r²SCAN gives Zn2Ca3Ba (C2/m) a net magnetic moment of 0.04 μB/atom. r²SCAN predicts that Ce3NCl3 (P21/m) has a net magnetic moment of 0.50 μB/atom. r²SCAN predicts that Zn5Ag2Co (I4/mmm) has a net magnetic moment of 0.00 μB/atom. r²SCAN predicts that Cr2Ni9Ga (P4/mmm) has a net magnetic moment of 0.29 μB/atom. r2SCAN+rVV10 gives PuPa2S6 (C2/m) a net magnetic moment of 0.67 μB/atom. r²SCAN gives Sr3YbRhO6 (R-3c) a net magnetic moment of 0.00 μB/atom. r²SCAN predicts that Nb2Ti3Hf (C2/m) has a net magnetic moment of 0.00 μB/atom. r²SCAN gives SnYBa (P4/nmm) a net magnetic moment of 0.00 μB/atom.